DFT results

DFT-r2SCAN run on D03 LaMg3, species: H2 finished: exothermicity of the H2 uptake reaction = 1.75 eV per molecule, gravimetric H2 uptake in the first step = 0.62 %
DFT-r2SCAN run on YTiNi (space group P4/nmm), species: H2 finished: exothermicity of the H2 uptake reaction = 2.28 eV per molecule, gravimetric H2 uptake in the first step = 1.03 %